Crystal & Symmetry & Theory & DOS near E$_{F}$ (about ±0.4 eV) [states/eV per atom] & Spin polarization P close to the Fermi level [%] & Maximum local spin moment [Bohr magnetons] \\
\hline
niobium vanadium oxide (Nb$_{3}$VO$_{8}$) & Immm, no. 71 & r²SCAN & 0.281 & 62.75 & 2.170 \\